First-principles data

rVV10 gives a W dopant on a Bi site in Cu2InBi2Se2O4 (space group I4/mmm, No. 139) (substituted fraction x = 1/8) an electronic density of states near the Fermi level (within about 0.4 eV) of 0.185 states/eV per atom.

DFT-LDA gives LaMnIn5 (space group P4/mmm, No. 123) an electronic density of states near the Fermi level (within about 0.4 eV) of 0.589 states/eV per atom, a degree of spin polarisation around E_F of -22.51 % and a largest atomic spin magnetic moment of 3.586 μB.

DFT (PBEsol) gives the neutral Au self-interstitial in Sc5Rh2Au (space group Fmmm, No. 69) (32 atoms/cell) an electronic density of states near the Fermi level (within about 0.4 eV) of 0.902 states/eV per atom.

rev-vdW-DF2 gives Sn substituting for Mg in MgLa4Zn (space group P4/mmm) (1 in 4) (remark: doubtful: it relaxed to a cell whose proportions differ from the given one's by over 8%) an electronic density of states near the Fermi level (within about 0.4 eV) of 1.211 states/eV per atom.

DFT (PBEsol) predicts that a neutral Ni antisite on the Pt site (next to 6 Ni and 6 Pt) in CoPt4Ni3 (space group C2/m, No. 12) (24 atoms/cell) has an electronic density of states near the Fermi level (within about 0.4 eV) of 1.331 states/eV per atom, a degree of spin polarisation around E_F of -54.90 %, a total spin moment m_s of the cell of 16 μB and a largest atomic spin magnetic moment of 1.961 μB.

hybrid DFT (HSE06) gives a neutral Pt vacancy (next to 6 Al and 3 U) in UPtAl (space group P-62m, No. 189) (27 atoms/cell) an electronic density of states near the Fermi level (within about 0.4 eV) of 0.470 states/eV per atom, a degree of spin polarisation around E_F of 9.11 %, a total spin moment m_s of the cell of 21.3 μB and a largest atomic spin magnetic moment of 2.078 μB.

DFT (PBEsol) predicts that an In dopant on an Ag site (next to 8 Ag and 4 Au) in Au2Ag3 (space group I4/mmm, No. 139) (substituted fraction x = 1/15) has an electronic density of states near the Fermi level (within about 0.4 eV) of 0.260 states/eV per atom.

r2SCAN+D3(BJ) gives an Y dopant on a Sc site (site 2 of 2) in MgSc4Ag5 (space group P4/mmm, No. 123) (substituted fraction x = 1/16) an electronic density of states near the Fermi level (within about 0.4 eV) of 0.743 states/eV per atom.

LAK predicts that a Bi dopant on a Mo site in TaWMo2Se8 (space group P-6m2, No. 187) (substituted fraction x = 1/6) has an electronic density of states near the Fermi level (within about 0.4 eV) of 0.269 states/eV per atom.

DFT (PBEsol) gives Y3NiIn5 (space group P31m) an electronic density of states near the Fermi level (within about 0.4 eV) of 0.397 states/eV per atom.

DFT (r2SCAN) gives a Na dopant on a Ba site (site 2 of 2) in nine-layer rhombohedral barium ruthenate (substituted fraction x = 1/6) an electronic density of states near the Fermi level (within about 0.4 eV) of 0.587 states/eV per atom.

DFT (PBEsol) predicts that a Sb dopant on a Bi site in Sc2PBi (space group P63/mmc, No. 194) (substituted fraction x = 1/8) has an electronic density of states near the Fermi level (within about 0.4 eV) of 0.600 states/eV per atom.

DFT (r2SCAN) predicts that an Ag dopant on an In site in Hf6FeIn2 (space group P-62m, No. 189) (substituted fraction x = 1/6) has an electronic density of states near the Fermi level (within about 0.4 eV) of 0.981 states/eV per atom.

DFT (PBEsol) predicts that a neutral Ag vacancy (3-fold site) in Ag5Pb2O6 (space group P-31m, No. 162) (26 atoms/cell) has an electronic density of states near the Fermi level (within about 0.4 eV) of 0.098 states/eV per atom.

HISS predicts that Ta2Se (space group P4/nmm, No. 129) has an electronic density of states near the Fermi level (within about 0.4 eV) of 0.487 states/eV per atom.

r2SCAN+D3(BJ) gives Sr2ZnIn2 (space group C2/m) an electronic density of states near the Fermi level (within about 0.4 eV) of 0.617 states/eV per atom.

HISS gives TiV5Cr2 (space group I4/mmm, No. 139) an electronic density of states near the Fermi level (within about 0.4 eV) of 1.054 states/eV per atom.

vdW-DF-cx gives a neutral Si vacancy (14-fold site) in Ti3TaGe2Si6 (space group C222, No. 21) (24 atoms/cell) an electronic density of states near the Fermi level (within about 0.4 eV) of 0.452 states/eV per atom.

hybrid DFT (HSE06) predicts that NbRuCo4 (space group F-43m) has an electronic density of states near the Fermi level (within about 0.4 eV) of 0.405 states/eV per atom, a degree of spin polarisation around E_F of -47.54 % and a largest atomic spin magnetic moment of 2.103 μB.

HISS gives CuAg2Sn3Sb3 (space group R3) an electronic density of states near the Fermi level (within about 0.4 eV) of 0.363 states/eV per atom.

rMGGAC gives ZrPdTe4 (space group P-3m1, No. 164) an electronic density of states near the Fermi level (within about 0.4 eV) of 0.327 states/eV per atom.

DFT (r2SCAN) gives a neutral Cu vacancy (site 2 of 6) in ordered Mg0.75Zn0.25Cu2 (space group Cm, No. 8) (36 atoms/cell) an electronic density of states near the Fermi level (within about 0.4 eV) of 0.342 states/eV per atom.

OFR2 gives Sn5Ge4Si3 (space group Cm, No. 8) an electronic density of states near the Fermi level (within about 0.4 eV) of 0.140 states/eV per atom.

DFT-LDA predicts that Cu3AsS4 (space group I-42m) has an electronic density of states near the Fermi level (within about 0.4 eV) of 0.245 states/eV per atom.